Computed values

Ge2TeSe [Pmc21], -1.2% biaxial strain in the (001) plane | rVV10 | longest Ge bond length in the first coordination shell: 2.866 Å | ε⊥ (normal to the (001) plane): 1.062 %
Pb3Zr2O7 [I4/mmm, no. 139] | GGA-PBEsol | me*: 0.40 m0